Computed values

[LAK on r2SCAN geometries] amorphous Ga-Zn oxide (Ga:Zn = 1:5), O atom (bonded to 1 Ga and 3 Zn; to 1 Ga and 2 Zn without the defect; 3.72 Å from the defect) at interstitial H (charge -1; as a hydroxyl; nearest metals Zn at 2.4 Å, Zn at 2.5 Å, Zn at 2.6 Å, Zn at 2.6 Å and Zn at 2.8 Å) (remark: such values missed their lab check; a learned potential made the glass; it may ionize in a larger cell; metals trap two of the electrons, and in HSE06 such forms are almost never as stable as charge +1; includes a lasting rearrangement of the glass): C_Q(¹⁷O) = 2.69 MHz
[r2SCAN] am-Ga₂O₃, O atom (bonded to 3 Ga; 2.61 Å from the defect) at an O vacancy holding one H (charge -1; as H on metal; the missing O was bonded to 3 Ga; nearest metals Ga at 1.7 Å, Ga at 1.7 Å, Ga at 2.0 Å, Ga at 3.3 Å and Ga at 3.3 Å) (remark: not checked against measurements; a learned potential made the glass; metals trap two of the electrons; without the cell's charged background, about 0.2 eV higher per unit of positive charge; with the core hole its sign may differ): initial-state O 1s core-level shift (CLS) from the mean O binding energy in the defect-free film = 0.03 eV, defect-induced initial-state shift in the O 1s binding energy of the same atom = -0.17 eV
[ωB97M-V/SMD//B3LYP-D4] aqueous-phase scission of the silicon–nitrogen bond in SiF₃-NHCH₃ (a molecular model for SiCN) by the F⁻ ion, 3 extra explicit H2O, [etchant] = 1 M, associative pathway (remark: this method missed its lab check; no saddle was found, so a constrained structure stands in for it): electronic energy of the first transition state (Si-F bond formation) relative to the separated reactants = -26.3 kJ mol⁻¹
[r2SCAN + T-matrix and Boltzmann transport] wurtzite ZnO (P6₃mc, No. 186), C interstitial defect, defect charge +1, spin moment 1 μB, 1×10²⁰ defects per cm³, phonon-electron scattering not included (remark: this method missed its lab check on dopants that give free carriers; the defect's scattering is probably a little low; leaves out scattering by the defect's spin or reorientation; rough, as an atom is too loosely held to be harmonic): average phonon-defect scattering rate at 1.5 THz due to force-constant changes only = 5.4 ns⁻¹, average phonon-defect scattering rate at 2 THz due to force-constant changes only = 52 ns⁻¹, average phonon-defect scattering rate at 3 THz due to force-constant changes only = 69 ns⁻¹, average phonon-defect scattering rate at 4 THz due to force-constant changes only = 64 ns⁻¹